{"formula": "monoclinic Au3CuAg2", "sg": "#12", "case": "uniaxial [010] strain of +3%", "xc": "PBEsol+D3(BJ)", "average DOS within approximately ±0.2 eV of the Fermi level [states/eV per atom]": 0.278}
{"formula": "tetragonal TaTiNb4Si4", "sg": "#83", "case": "+1% isotropic strain within the (001) plane", "xc": "r²SCAN", "average DOS within approximately ±0.2 eV of the Fermi level [states/eV per atom]": 0.518, "strain energy per atom [meV atom⁻¹]": 3.851, "direction-averaged in-plane stress σ_ip (positive for tension) [GPa]": 3.787}
{"formula": "tetragonal AuAgAl2", "sg": "#123", "xc": "HSE", "average DOS within approximately ±0.2 eV of the Fermi level [states/eV per atom]": 0.238}
{"formula": "monoclinic WTi2S2Se4", "sg": "#8", "xc": "r2SCAN+D3(BJ)", "average DOS within approximately ±0.2 eV of the Fermi level [states/eV per atom]": 0.359}
{"formula": "D023 Pd3In", "case": "-1% isotropic strain within the (100) plane", "xc": "OFR2", "remark": "doubtful: the average over energy may be far from the value at the Fermi level itself, and can even change the other way", "average DOS within approximately ±0.2 eV of the Fermi level [states/eV per atom]": 0.429}
{"formula": "rhombohedral PdPt2Bi2", "sg": "#166", "case": "-1% isotropic strain within the (0001) plane", "xc": "LDA", "average DOS within approximately ±0.2 eV of the Fermi level [states/eV per atom]": 0.408, "strain energy per atom [meV atom⁻¹]": 2.276, "direction-averaged in-plane stress σ_ip (positive for tension) [GPa]": -1.749}
{"formula": "BaCaMg", "sg": "I4mm", "xc": "rMS-RPBEl", "average DOS within approximately ±0.2 eV of the Fermi level [states/eV per atom]": 1.111, "average Fermi velocity [10⁵ m/s]": 3.241}
{"formula": "monoclinic Mg3CuS3Se", "sg": "#8", "xc": "r²SCAN", "average DOS within approximately ±0.2 eV of the Fermi level [states/eV per atom]": 0.534}
{"formula": "rhombohedral Sr2AuAl", "sg": "#160", "case": "lattice parameters set to Sr2PdAl values", "xc": "r²SCAN", "average DOS within approximately ±0.2 eV of the Fermi level [states/eV per atom]": 0.877, "average Fermi velocity [10⁵ m/s]": 3.652, "Drude ħω_p (rms average over x, y and z) [eV]": 3.741, "ab-plane unscreened plasma frequency [eV]": 4.317, "(ρλ)_avg over directions [10⁻¹⁶ Ω m²]": 18.07, "ρλ figure of merit for basal-plane transport [10⁻¹⁶ Ω m²]": 14.46}
{"formula": "Zr2ZnAl", "sg": "Cmmm", "xc": "r²SCAN", "average DOS within approximately ±0.2 eV of the Fermi level [states/eV per atom]": 0.680, "average Fermi velocity [10⁵ m/s]": 3.561, "Drude ħω_p (rms average over x, y and z) [eV]": 4.009, "(ρλ)_avg over directions [10⁻¹⁶ Ω m²]": 13.59}
{"formula": "W2B", "sg": "I4/mcm", "case": "-1.5% biaxial strain in the (110) plane", "xc": "OFR2", "average DOS within approximately ±0.2 eV of the Fermi level [states/eV per atom]": 0.556, "strain energy per atom [meV atom⁻¹]": 11.45, "direction-averaged in-plane stress σ_ip (positive for tension) [GPa]": -10.22}
{"formula": "monoclinic Ti2Nb2N3", "sg": "#12", "xc": "HISS", "average DOS within approximately ±0.2 eV of the Fermi level [states/eV per atom]": 0.337}
{"formula": "cubic ZrPdAuZn", "sg": "#216", "xc": "TM", "average DOS within approximately ±0.2 eV of the Fermi level [states/eV per atom]": 0.625, "average Fermi velocity [10⁵ m/s]": 4.917}
{"formula": "tetragonal ScRhIn5", "sg": "#123", "xc": "HSE", "average DOS within approximately ±0.2 eV of the Fermi level [states/eV per atom]": 0.279}
{"formula": "Hf2As", "sg": "I4/mmm", "xc": "r²SCAN", "average DOS within approximately ±0.2 eV of the Fermi level [states/eV per atom]": 0.619, "average Fermi velocity [10⁵ m/s]": 3.856, "Drude ħω_p (rms average over x, y and z) [eV]": 3.900, "ab-plane unscreened plasma frequency [eV]": 3.266, "Drude plasma energy ħω_p along the c axis [eV]": 4.929, "(ρλ)_avg over directions [10⁻¹⁶ Ω m²]": 14.26}
{"formula": "AgCu8", "sg": "I4/mmm", "case": "+0.8% biaxial strain in the (001) plane", "xc": "HSEsol", "remark": "doubtful: the k-mesh, or the interpolation on it, may be too coarse", "average DOS within approximately ±0.2 eV of the Fermi level [states/eV per atom]": 0.226}